Simulation summary

## glassy ZrF4, reaction ZrH2* + F* + SiH4(g) → ZrH3* + SiH3F(g) at a top Zr atom (originally bonded to 6 F), 1.39 nm² cell
rev-vdW-DF2//r2SCAN+rVV10 results
remark: not checked against measurements; one site of one small amorphous model
ΔE of ligand uptake: 0.71 eV

## HfF4 (-111), reaction Hf* + F* + C2H6(g) → Hf(C2H5)* + HF(g) at a top Hf atom (originally bonded to 6 F), 1.78 nm² cell
ωB97M-V//r2SCAN+rVV10 results
remark: not checked against measurements
ΔE of ligand uptake: 2.27 eV

## clean MgO(100) surface, reaction MgCl2* + CH3CN(g) → MgCl2(CH3CN)* at a top Mg atom (originally bonded to 5 O), 1.41 nm² cell
ωB97M-V//r2SCAN+rVV10 results
remark: not checked against measurements; a state may be metastable
ΔE of ligand uptake: -0.45 eV

## bare CaO(100), reaction Ca(HCOO)* + HCOOH(g) → Ca(HCOO)2* + H* (on O) at a top Ca atom (originally bonded to 5 O), 1.37 nm² cell
HSE06-D3(BJ)//r2SCAN+rVV10 results
remark: not checked against measurements; a state may be metastable
ΔE of ligand uptake: -1.97 eV